Calculated properties

TM run on Bi3 La1 in I4/mmm finished: calculated energy band gap = 0.00 eV
r²SCAN+rVV10 run on Ga1 P1 Sr1 in Pnma, (110) facet, t_film = 7.7 Å finished: calculated energy band gap = 0.00 eV
DFT (r2SCAN) run on CrPt2Al in P4/mmm, neutral Cr vacancy, 32-atom cell finished: average outward relaxation of the first-neighbor shell around the defect = -0.047 Å, largest displacement magnitude among host-lattice atoms = 0.083 Å
DFT (PBEsol) run on Ag1 Pd3 Ti2 in P4/mmm, (101) facet, t_film = 11.0 Å finished: vacuum work function = 4.30 eV
DFT (r2SCAN) run on Al2 Hf1 Pd3 in P-3m1 finished: mean atomic volume = 15.6 A^3/atom
DFT (r2SCAN) run on Mg2 Zn1 Zr2 in I4/mmm, (001) facet, t_film = 10.3 Å finished: mean nearest-neighbour (NN) spacing = 2.972 Å, extent of the slab's atomic coordinates along the surface normal = 7.926 Å, shortest nearest-neighbor distance = 2.889 Å
hybrid DFT (HSE06) run on Co1 Fe2 Ni2 Pt1 in P4mm, (110) facet, t_film = 3.6 Å finished: magnetization M = 1.80 Bohr magnetons per atom
DFT (PBEsol) run on CsYCdBr6 in P312, (11-20) surface, 14.3 Å film finished: calculated energy band gap = 3.14 eV
DFT (r2SCAN) run on Ca2 Pd6 Sb1 in C2/m, (110) facet, t_film = 9.7 Å finished: vacuum work function = 3.28 eV
PBEsol+DMFT run on Co1 Ir4 in I4/m, (110) facet, t_film = 4.2 Å finished: calculated energy band gap = 0.00 eV
DFT (PBEsol) run on AgCu3Al3 in R3m finished: minimum optical phonon frequency ω_min at the Γ point (imaginary modes negative) = 53.56 cm-1
MS0 run on Fe7Co in P4/mmm, Ru substituting for Fe (site 1 of 4), 1 in 28 finished: N(E) within ~0.4 eV of EF = 0.580 states/eV per atom, spin polarization around the Fermi energy = 28.55 %, cell spin magnetic moment = 68.36 μB, maximum site-projected spin moment = 2.619 μB
DFT (PBEsol) run on H2 Hf2 Pd1 in I4/mmm, (101) facet, t_film = 6.1 Å finished: surface energy γ = 2.08 J/m^2
DFT (r2SCAN) run on Pd4 Sn1 in Fdd2, (100) facet, t_film = 7.2 Å (remark: doubtful: the cells may differ in a second way, such as a distortion that only some of them made, so their differences needn't come from the stated change) finished: N(E) within ~0.2 eV of EF = 0.427 states/eV per atom
DFT (r2SCAN) run on Sr2Cu in I4/mmm, (101) surface, 11.0 Å film finished: N(E) within ~0.2 eV of EF = 0.807 states/eV per atom
hybrid DFT (HSE06) run on Co4 Ti5 W1 in P4/mmm, (110) facet, t_film = 6.4 Å finished: N(E) within ~0.2 eV of EF = 0.564 states/eV per atom